Calculated properties

* RbGe3As3 in Pnma: the study of doping limits (r2SCAN, against HSE06's band edges) n-type doping limit below the conduction-band bottom 0.55 eV, p-type doping limit above the valence-band top 0.46 eV, lower doping limit 0.46 eV
* Sc2GeTe4 in No. 12: DFT-r2SCAN formation energy -0.99 eV/atom